Simulation summary

r²SCAN+rVV10 gives carbon-for-selenium substitution paired with a neighbouring selenium vacancy within the same selenium sublayer of free-standing 1L 2H-MoSe2 a most stable charge state for E_F at midgap of 0.00 e.
HSE06-D3(BJ)//r²SCAN+rVV10 gives the reaction Zr(py)2* + 4 F* → Zr vacancy + ZrF4(py)2(g) (py = pyridine) at a top Zr atom (originally bonded to 6 F; already out on the surface, 6.4 Å from its lattice site) on fluorinated monoclinic ZrO2(-111) surface at a F coverage of 18.0 nm⁻² (rebuilt surface, 1.33 nm² simulation cell) (remark: not checked against measurements; crowded by its periodic images; includes a rearrangement of the surface; the surface has many rebuilt forms, and lower ones may exist; the surface is metastable, as it has a lower form) a ΔE_des of the etch product of 3.94 eV.
optB88-vdW on rev-vdW-DF2 geometries gives an ordered monolayer of the aminosilane C14H16F17NSi (O-H* + R-SiMe2(NMe2) → O-SiMe2R* + HNMe2, R = 1H,1H,2H,2H-perfluorodecyl) on Si(111), with one OH on each top Si atom (3.13 molecules per nm², 2 per cell) (remark: not checked against measurements) an average reaction energy per adsorbate (uncoated surface and gas as reference, negative = favourable) of -1.56 eV.
ωB97M-V//ωB97X-D3(BJ) predicts that the gas-phase silylation Ti(N(CH3)2)2Cl2 + Si2H6 → Ti(N(CH3)2)2(SiH3)Cl + SiH3Cl (remark: not checked against measurements) has a H(products) − H(reactants) at 298 K of 82.6 kJ mol⁻¹, a ΔG_r at 1 bar and 100 °C of 81.2 kJ mol⁻¹, a ΔG_r at 1 bar and 200 °C of 81.3 kJ mol⁻¹, a ΔG_r at 1 bar and 300 °C of 81.5 kJ mol⁻¹ and a ΔG_r at 1 bar and 400 °C of 81.8 kJ mol⁻¹.